We ran GGA-PBEsol on Pt4Ce3Ge2Si2 [Immm, No. 71] (at a pressure of 4.5 GPa) and found that its longest distance from Ge to its first shell of neighbours is 2.446 Å and its change in volume is -3.212 %.